1. rhombohedral sodium niobium oxide (NaNbO2) [R3m]: HSE06 calculated band gap Eg 2.3 eV
2. triclinic B2 C1 F6 O2 [P-1]: HSE06 calculated band gap Eg 9.4 eV
3. tetragonal Cd2 O1 Se1 [I-42d]: HSE06 calculated band gap Eg 0.8 eV
4. hexagonal Si1 Te2 [P63/mmc]: vdW-DF3-opt2 calculated band gap Eg 0.0 eV
5. Sn3I4Cl2 [Pnma]: HSE06 calculated band gap Eg 3.0 eV
6. tetragonal cesium nickel oxide (Cs2NiO2) [I4/mmm]: r2SCAN+U calculated band gap Eg 2.8 eV
7. trigonal gallium selenide (Ga5Se6) [P-3]: HSE06 calculated band gap Eg 1.2 eV
8. orthorhombic Al3 As5 Mg1 Si1 [C2221]: HSE06 calculated band gap Eg 2.0 eV
9. wurtzite AlSb [P63mc]: HSE06 calculated band gap Eg 1.6 eV [lab value: AlSb (sphalerite, F-43m): band gap = 1.6 eV (298 K)]
10. rhombohedral As1 P1 Si2 [R3m]: r2SCAN+rVV10 calculated band gap Eg 0.4 eV
11. orthorhombic lanthanum hafnium oxide (La2HfO5) [Pnma]: HSE06 calculated band gap Eg 5.6 eV
12. orthorhombic Cl2 F2 K2 Sn1 [Pnma]: DD-r2SCANH with spin-orbit coupling calculated band gap Eg 6.8 eV
13. rhombohedral O6 Si1 Ta3 [R-3m]: HSE06 calculated band gap Eg 1.0 eV
14. rhombohedral Pb4 S1 Te3 [R-3m]: HSE06 calculated band gap Eg 1.0 eV
15. triclinic lead molybdenum rhenium selenide (PbMo4Re2Se8) [P-1]: r2SCAN+rVV10 calculated band gap Eg 0.8 eV
16. triclinic O8 Sb3 Ta1 [P-1]: HSE06 calculated band gap Eg 3.5 eV
17. Li3Zr2TiRh3Sn2Ge [I-4m2]: r2SCAN+rVV10 calculated band gap Eg 1.4 eV
18. wolframite InNbO4: r2SCANh calculated band gap Eg 4.7 eV
19. Pt4Ge3SiTe4 [R3]: r2SCAN+rVV10 calculated band gap Eg 0.4 eV
20. HgGa4As4Te [P1]: G0W0 with spin-orbit coupling calculated band gap Eg 0.7 eV
21. orthorhombic Pd2CuZn2Al intermetallic [Pmc21]: r2SCAN calculated band gap Eg 0.0 eV
22. orthorhombic Ge3 O8 Pb1 [Cmmm]: HSE06 calculated band gap Eg 2.2 eV
23. orthorhombic yttrium tungsten boride (YWB4) [Pbam]: HSE06 calculated band gap Eg 0.0 eV
24. triclinic terbium titanium oxide (Tb4Ti3O12) [P-1]: HSE06 (remark: 4f levels left out) calculated band gap Eg 4.4 eV
25. orthorhombic calcium yttrium hafnium nitride (CaYHf2N4) [Imma]: r2SCAN calculated band gap Eg 0.0 eV
26. monoclinic Co1 Rh3 Sb1 Sc3 Te3 Zr1 [Cm]: r2SCAN+rVV10 calculated band gap Eg 0.9 eV
27. tetragonal silver magnesium gallium sulfide (AgMg2GaS4) [I-42m]: HSE06 calculated band gap Eg 3.3 eV
28. monoclinic O4 Se1 Zr1 [P21/m]: HSE06 calculated band gap Eg 5.2 eV
29. monoclinic B3 O12 Pa1 Ta2 [C2/c]: HSE06 calculated band gap Eg 4.0 eV
30. In5AsP4 [I-4]: HSE06 calculated band gap Eg 1.2 eV
31. monoclinic lithium gold tantalum telluride (Li2AuTaTe4) [C2/m]: HSE06 calculated band gap Eg 0.0 eV
32. tetragonal Ba2 C3 F1 Li1 [P4/mbm]: r2SCAN calculated band gap Eg 1.3 eV